r2SCAN+rVV10 gives an adsorbed cobalt cluster of 2 atoms on clean monoclinic WO3(001) (most stable cluster geometry obtained, surface reaction not included) (remark: this method missed its lab check; an atom lies within the surface; the reference is hcp Co, though this method puts fcc lower) a ΔE per atom relative to bulk metal of 1.14 eV.
DFT-PBEsol predicts that Mg_6 adsorbed on TMS-functionalized α-cristobalite SiO2(101) (2.4 O-TMS and 2.4 OH groups per nm²) (most stable cluster geometry obtained, surface reaction not included) (remark: the same calculation in r2SCAN+rVV10 missed its lab check; may include a change of the surface itself; an atom lies within the surface; rests on an intact structure that is metastable against reacting with the surface) has a ΔE per atom relative to bulk metal of 1.14 eV, a cohesive energy per atom of the adsorbed cluster, including its bonding to the surface, vs. free atoms (positive = bound) of 0.57 eV and a fragmentation energy into adsorbed clusters of 3 and 3 atoms of 1.24 eV.